Calculated properties

CH$_3$CH(CH$_3$)OH* decomposition to CH$_3$C(CH$_3$)OH* + H* over Rh(111) in the presence of coadsorbed ethylcyclopentadienyl (EtCp) at 1.9 nm⁻², periodic surface cell of 1.57 square nanometres by rev-vdW-DF2 (remark: this method missed its lab check on clean surfaces' barriers; it binds differently on the clean surface; the clean surface's cell may differ in width) → TS energy shift, covered minus clean surface, gas-referenced 0.15 eV
decomposition of SiHCl$_3$* to SiCl$_3$* + H* over Co/Si-terminated CoSi(100) in the presence of preadsorbed atomic chlorine (8.5 atoms/nm²), periodic surface cell of 1.17 square nanometres by RPBE//rev-vdW-DF2 (remark: the layer rearranges into a higher form than its reference, and a lower one may exist; it binds differently on the clean surface; the clean surface's value is doubtful) → TS energy shift, covered minus clean surface, gas-referenced 3.75 eV
MoOF$_4$* → MoF$_4$* + O* on Mo(110) precovered with 10.7 CO/nm², periodic surface cell of 1.12 square nanometres by RPBE//rev-vdW-DF2 (remark: the barrier may be far too high, as the path may not begin at the reactant's lowest pose; the saddle has no imaginary mode on a rigid slab; it binds differently on the clean surface) → TS energy shift, covered minus clean surface, gas-referenced 3.77 eV
reaction Ru(cymene)(tmm)* + O* → Ru(cyclo[C(CH(CH3)2)CHCHC(CH2)CHCH])(tmm)* + OH* on Ru(0001) precovered with 5.0 O per nm², 1.59 nm² cell, cymene: p-cymene, tmm: trimethylenemethane by rev-vdW-DF2 (remark: this method missed its lab check on clean surfaces' barriers; the clean surface's cell may differ in width) → TS energy shift, covered minus clean surface, gas-referenced 0.63 eV